{"compound": "monoclinic ZrO2", "space_group": "P21/c", "system": "Ga on Zr's site next to Ta on Zr's site, in its lowest form at each charge", "method": "DD-r²SCAN", "remark": "the supercell may bias an open shell's anisotropy; not checked against measurements", "min eig(Pij), elastic dipole tensor, q = -1, EF − E_VBM = 0 (positive for expansion) [eV]": -18.5, "median eigenvalue of Pij for q = -1 and EF = Ev (positive = lattice expansion) [eV]": -2.6, "largest principal value of the elastic dipole tensor in charge state -1 with the Fermi level at the VBM (positive for lattice expansion) [eV]": -1.3}